Calculated properties

Sr$_4$MgFe$_2$O$_6$S$_2$ (P$\bar{4}$m2) by r2SCAN => isochoric specific heat at 298 K 0.494 J/(g K)
In2VO5 (Pna21) by r2SCAN+U => isochoric specific heat at 298 K 0.429 J/(g K)
Cd$_4$TeSe$_3$ (P$\bar{4}$3m) by r2SCAN+rVV10 => isochoric specific heat at 298 K 0.237 J/(g K)
CaAgScS$_3$ (P2$_1$/m) by r2SCAN => isochoric specific heat at 298 K 0.479 J/(g K)
4H-ZnS (P63mc) by r2SCAN => isochoric specific heat at 298 K 0.461 J/(g K)
BaCo$_3$O$_6$ (C2/m) by r2SCAN+U => isochoric specific heat at 298 K 0.429 J/(g K)
marcasite iron ditelluride (Pnnm) by r2SCAN => isochoric specific heat at 298 K 0.225 J/(g K)
ZrSe2S (P21/m) by r2SCAN+rVV10 => isochoric specific heat at 298 K 0.328 J/(g K)